Calculated properties

- cubic SrTiO3 (space group Pm-3m), F on O's site, in the growth that favours it most: r2SCAN with HSE06 band edges (remark: further charges may be stable; The perfect crystal gains by a distortion that a defect or a carrier set off in another calculation, so it is probably unstable at 0 K, and these numbers are for the undistorted form) formation energy (EF = Eg/2) -1.55 eV